Calculations on Sc2O3 (space group R-3m) with DFT-PBEsol (remark: doubtful: the cell is unstable against strain in DFT) yield a C11 of 69.38 GPa, a C12 of 14.64 GPa, a C13 of -7.76 GPa, a C33 of 14.32 GPa and a C44 of -7.40 GPa.
Calculations on CFe2Zr (space group No. 225) with MACE-MPA-0 (machine-learned potential) yield a C11 of 121.6 GPa, a C12 of 177.5 GPa and a C44 of -272.2 GPa.
Calculations on Pt with GFN1-xTB (tight binding) yield a C11 of 198.0 GPa, a C12 of 188.0 GPa and a C44 of -15.83 GPa. When Pt (Fm-3m) is measured, the C11 is 347 GPa (fcc), the C12 is 250.7 GPa (fcc, 298 K) and the C44 is 76.5 GPa (fcc).
Calculations on bcc Ti with rSCAN (remark: doubtful: the cell is unstable against strain in DFT) yield a C11 of 88.07 GPa, a C12 of 116.2 GPa and a C44 of 41.65 GPa.